DFT results

SevenNet-0+D3(BJ) (machine-learned potential) predicts that InAl4N2P3 in R3m, #160 (+1% (0001) biaxial strain) has a strain energy of 1.765 meV/atom and a half-trace of the in-plane stress tensor (compression negative) of 1.655 GPa. CHGNet 0.3.0+D3(BJ) (machine-learned potential) predicts that rocksaline MgMoN2 (+1.5% (0001) biaxial strain) has a strain energy of 5.133 meV/atom and a half-trace of the in-plane stress tensor (compression negative) of 5.594 GPa. r²SCAN gives KNaZn3O4 in Cm, #8 (+0.75% (001) biaxial strain) a strain energy of 0.511 meV/atom and a half-trace of the in-plane stress tensor (compression negative) of 0.709 GPa. MACE-MPA-0 (machine-learned potential) gives Ti8CoPd3 in P4/mmm, #123 (+1% (110) biaxial strain) a strain energy of 1.719 meV/atom and a half-trace of the in-plane stress tensor (compression negative) of 1.718 GPa. PET-OMat-S (machine-learned potential) predicts that Cu10AlIn in P-62m, #189 (+2% (0001) biaxial strain) has a strain energy of 6.992 meV/atom and a half-trace of the in-plane stress tensor (compression negative) of 4.191 GPa. PET-MAD-S 1.6 (machine-learned potential) predicts that Si2GeC3 in Cm, #8 (+1.6% (100) biaxial strain) has a strain energy of 9.227 meV/atom and a half-trace of the in-plane stress tensor (compression negative) of 8.181 GPa. r²SCAN predicts that CoCu6Al7 in P2/m, #10 (ε_biax = +1.5% in the (001) plane, all other strains zero) has a strain energy of 5.647 meV/atom and a half-trace of the in-plane stress tensor (compression negative) of 4.607 GPa. r²SCAN gives Ca3ScAu4 in P4/mmm, #123 (ε_biax = -4.5% in the (001) plane, all other strains zero) (remark: doubtful) a strain energy of 46.36 meV/atom. PET-MAD-S 1.6 (machine-learned potential) gives Zn4Sn3SiP8 in C2, #5 (+2.4% (001) biaxial strain) a strain energy of 11.45 meV/atom and a half-trace of the in-plane stress tensor (compression negative) of 3.426 GPa. MACE-MPA-0 (machine-learned potential) predicts that KNaTl2Cl8 in I-4, #82 (-1% uniaxial strain parallel to [100]) has a strain energy of 0.129 meV/atom and a uniaxial stress (tension positive) of -0.131 GPa. PET-OMat-S (machine-learned potential) gives Ba2LaSbO6 in R-3, #148 (ε_biax = -1.5% in the (0001) plane, all other strains zero) a strain energy of 6.638 meV/atom and a half-trace of the in-plane stress tensor (compression negative) of -4.453 GPa. r²SCAN gives HgGeSe in Pmn21, #31 (+1.2% (001) biaxial strain) (remark: doubtful: it relaxed to a cell whose proportions differ from the given one's by over 8%) a strain energy of 0.675 meV/atom and a half-trace of the in-plane stress tensor (compression negative) of 0.437 GPa. r²SCAN predicts that CaH2 in Fm-3m (-1% biaxial strain in the (001) plane) has a strain energy of 1.132 meV/atom and a half-trace of the in-plane stress tensor (compression negative) of -1.138 GPa. PET-OMAD-S (machine-learned potential) gives Ag2Cu3Al5 in Cm, #8 (ε_biax = -2.4% in the (100) plane, all other strains zero) a strain energy of 14.10 meV/atom and a half-trace of the in-plane stress tensor (compression negative) of -6.670 GPa. SevenNet-l3i5+D3(BJ) (machine-learned potential) predicts that RbKH2I4 in I422, #97 (+3% uniaxial strain parallel to [100]) has a strain energy of 1.187 meV/atom and a uniaxial stress (tension positive) of 0.363 GPa. HSE gives SrMgAg2In2 in P-3m1, #164 (ε_biax = +1% in the (0001) plane, all other strains zero) (remark: doubtful) a strain energy of 2.232 meV/atom.